First-principles data

[r2SCAN meta-GGA] orthorhombic GdCoPbSi2 [#39] (remark: doubtful: it includes the strain energy of another functional's geometry): E_form = -0.30 eV/atom
[HSE06 hybrid DFT] orthorhombic Cd3SeTe2 [#21] (remark: doubtful: it includes the strain energy of another functional's geometry): E_form = -0.51 eV/atom
[DFT-LDA] Nb3C2 [P4/mbm] (remark: doubtful: it includes the strain energy of another functional's geometry): E_form = -0.27 eV/atom
[DFT (PBEsol)] VMo5N3 [P3m1]: E_form = -0.47 eV/atom
[r2SCAN meta-GGA] orthorhombic Sc2Pt3Pd3 [#47]: E_form = -1.01 eV/atom
[DFT-LDA] VWS3Se [P3m1] (remark: doubtful: it includes the strain energy of another functional's geometry): E_form = -0.89 eV/atom
[MACE-MPA-0 (machine-learned potential)] orthorhombic AlB4Sb3P2 [#42] (remark: doubtful: it includes the strain energy of another functional's geometry): E_form = 0.57 eV/atom
[r2SCAN meta-GGA] rhombohedral Li5HF4 [#166]: E_form = -2.67 eV/atom
[HSE06 hybrid DFT] monoclinic YZrFeGe2 [#12]: E_form = -0.45 eV/atom
[PET-OMAD-S+D3(BJ) (machine-learned potential)] triclinic TaNb3P8 [#1]: E_form = -0.83 eV/atom
[MACE-MPA-0 (machine-learned potential)] Ti2Ni12Si7 [P-3]: E_form = -0.59 eV/atom
[HSE06 hybrid DFT] tetragonal EuMg2Ag4 [#139] (remark: doubtful: it includes the strain energy of another functional's geometry): E_form = -0.23 eV/atom
[DFT (PBEsol)] hexagonal YPd2Zn3 [#191]: E_form = -0.65 eV/atom
[BLYP] trigonal HfWMn4 [#164]: E_form = -0.13 eV/atom
[r2SCAN meta-GGA] triclinic SiGe3N4O2 [#1] (remark: doubtful: two programs disagree under PBEsol): E_form = -0.99 eV/atom
[r2SCAN meta-GGA] orthorhombic K2CdPb [#63]: E_form = -0.28 eV/atom